DFT results

An O atom (bonded to 1 In, 1 Ga and 2 Zn at 1.90 to 2.15 Å) in low-density non-crystalline InGaZnO4 (mass density 5.24 g/cm³) (no defects, quench #3) was studied in HSE06 on r2SCAN geometries (remark: such values missed their lab check; a learned potential made the glass), where its quadrupole coupling C_Q of ¹⁷O equals 1.57 MHz.
Within HSE06 on r2SCAN geometries, an O atom (bonded to 3 In and 1 Ga; 3.65 Å from the defect) at an O vacancy (charge +2; the missing O was bonded to 3 In; nearest metals In at 2.2 Å, In at 2.5 Å, Ga at 2.7 Å, Zn at 2.7 Å and Zn at 2.8 Å) in a-In–Ga–Zn–O with cation ratio In:Ga:Zn = 2:1:1 (remark: such values missed their lab check; a learned potential made the glass; includes a lasting rearrangement of the glass) is found to have a quadrupole coupling C_Q of ¹⁷O of 3.47 MHz.
Within HSE06 on r2SCAN geometries, an O atom (bonded to 2 Ga and 1 Zn; 3.94 Å from the defect) at an O vacancy (charge 0; the missing O was bonded to 1 Ga and 3 Zn; nearest metals Zn at 1.5 Å, Zn at 1.6 Å, Zn at 1.6 Å, Ga at 2.7 Å and In at 3.5 Å) in amorphous In-Ga-Zn oxide (In:Ga:Zn = 1:2:1) (remark: such values missed their lab check; a learned potential made the glass) is found to have a quadrupole coupling C_Q of ¹⁷O of 5.58 MHz.
Within HSE06 on r2SCAN geometries, an O atom (bonded to 3 Ga; 3.99 Å from the defect) at interstitial H (charge -1; as H on metal; nearest metals Ga at 1.6 Å, Ga at 2.2 Å, Ga at 3.0 Å, Zn at 3.1 Å and Zn at 3.3 Å) in gallium zinc oxide (amorphous, 1 Ga per 1 Zn) (remark: such values missed their lab check; a learned potential made the glass; usually not the lowest form at this charge) is found to have a quadrupole coupling C_Q of ¹⁷O of 6.34 MHz.
An O atom (bonded to 4 In; 3.14 Å from the defect) at an O vacancy (charge 0; the missing O was bonded to 2 In and 2 Zn; nearest metals Zn at 1.6 Å, Zn at 1.8 Å, In at 1.9 Å, In at 2.8 Å and Zn at 2.9 Å) in indium zinc oxide (amorphous, 1 In per 3 Zn) was studied in LAK on r2SCAN geometries (remark: such values missed their lab check; a learned potential made the glass), where its quadrupole coupling C_Q of ¹⁷O equals -1.75 MHz.
Within r2SCAN, an O atom (bonded to 1 In and 2 Ga at 1.83 to 2.18 Å) in indium gallium oxide (amorphous, 1 In per 5 Ga) (no defects, quench #1) (remark: such values missed their lab check; a learned potential made the glass) is found to have a quadrupole coupling C_Q of ¹⁷O of 3.76 MHz and a field-gradient asymmetry η of 0.42.
Within LAK on r2SCAN geometries, an O atom (bonded to 1 In, 1 Ga and 1 Zn at 1.82 to 2.13 Å) in a-In–Ga–Zn–O with cation ratio In:Ga:Zn = 2:3:1 (no defects, quench #1) (remark: such values missed their lab check; a learned potential made the glass) is found to have a quadrupole coupling C_Q of ¹⁷O of 4.53 MHz.
Within LAK on r2SCAN geometries, an O atom (bonded to 4 In; 2.34 Å from the defect) at an O vacancy (charge +2; the missing O was bonded to 3 In and 1 Ga; nearest metals Ga at 1.6 Å, In at 2.1 Å, In at 2.5 Å, In at 2.8 Å and In at 3.3 Å) in a-In–Ga–Zn–O with cation ratio In:Ga:Zn = 4:1:1 (remark: such values missed their lab check; a learned potential made the glass) is found to have a quadrupole coupling C_Q of ¹⁷O of 2.09 MHz.
An O atom (bonded to 2 In and 2 Zn at 2.01 to 2.22 Å) in a-In–Ga–Zn–O with cation ratio In:Ga:Zn = 5:1:6 (no defects, quench #1) was studied in r2SCAN (remark: such values missed their lab check; a learned potential made the glass), where its quadrupole coupling C_Q of ¹⁷O equals 1.94 MHz and its field-gradient asymmetry η equals 0.06.
Within r2SCAN, an O atom (bonded to 2 In and 1 Ga; 2.99 Å from the defect) at interstitial H (charge -1; as H on metal; nearest metals Ga at 1.8 Å, In at 1.9 Å, Ga at 2.8 Å, In at 3.1 Å and In at 3.3 Å) in amorphous In-Ga-Zn oxide (In:Ga:Zn = 2:2:1) (remark: such values missed their lab check; a learned potential made the glass; usually not the lowest form at this charge) is found to have a quadrupole coupling C_Q of ¹⁷O of 4.87 MHz and a field-gradient asymmetry η of 0.59.
Within LAK on r2SCAN geometries, an O atom (neighbours In at 2.09 Å (which has 5 O), In at 2.13 Å (6 O), In at 2.13 Å (5 O), In at 2.58 Å (6 O); 2.78 Å from the defect) at an O vacancy holding two H (charge 0; as two H on metals; the missing O was bonded to 4 In; nearest metals In at 2.0 Å, In at 2.2 Å, In at 2.3 Å, In at 2.6 Å and In at 3.7 Å) in amorphous-phase In2O3 (remark: such values missed their lab check; a learned potential made the glass; the sign means little, as η is near 1) is found to have a quadrupole coupling C_Q of ¹⁷O of 3.31 MHz and a field-gradient asymmetry η of 0.91.
Within HSE06 on r2SCAN geometries, an O atom (bonded to 2 Ga and 1 Zn; 3.26 Å from the defect) at interstitial H (charge -1; as H on metal; nearest metals Zn at 1.7 Å, In at 1.8 Å, Ga at 2.8 Å, In at 3.2 Å and Zn at 3.2 Å) in amorphous In-Ga-Zn oxide (In:Ga:Zn = 1:3:2) (remark: such values missed their lab check; a learned potential made the glass; the structure isn't a minimum in HSE06; usually not the lowest form at this charge) is found to have a quadrupole coupling C_Q of ¹⁷O of 4.66 MHz.